First-principles data

(201) Ti2NbC surface (C2/m, monoclinic) by r2SCAN meta-GGA (remark: perhaps lowered by a distortion) -> surface energy σ 2.04 J/m²
Mg3MoO6 (R-3, rhombohedral) by an independent-particle absorption spectrum (r²SCAN, shifted to HSE06's gap) (remark: by direct transitions alone, 0.12 eV above the indirect gap) -> photon energy at which the absorption coefficient reaches 1 μm⁻¹ 3.94 eV